Calculated properties

DFT (r2SCAN) gives tetragonal Hf2Fe2Ir2GaAl in #115 an elastic constant C11 of 381 GPa, an elastic constant C12 of 124 GPa, an elastic constant C13 of 143 GPa, an elastic constant C33 of 362 GPa, an elastic constant C44 of 128 GPa and an elastic constant C66 of 110 GPa.